Calculated properties

With HSE06, we obtain for FeRu₃Al₁₂ (Amm2) an average distance from Ru to its 9 nearest neighbors of 2.525 Å.